Formula & Case & Method & Result \\
\hline
CH$_3$C(CH)O(ads) on Mo(321) & - & rev-vdW-DF2 & net Bader charge on the adsorbate -1.16 e; work function change on adsorption (one adsorbate per 1.11 nm²) -0.22 eV; highest harmonic wavenumber of the adsorbate 3038 cm-1 \\
CCHCHCC adsorbed on Ru(0001) & - & rev-vdW-DF2 & net Bader charge on the adsorbate -1.15 e; work function change on adsorption (one adsorbate per 1.02 nm²) -0.47 eV; highest harmonic wavenumber of the adsorbate 3044 cm-1 \\
GaMe2Cl adsorbed on α-cristobalite SiO2(101) with 4.9 single silanols per nm² & coverage 0.61 per nm², intact & r2SCAN+rVV10 & net Bader charge on the adsorbate 0.00 e; vacuum level shift on adsorption 0.10 eV \\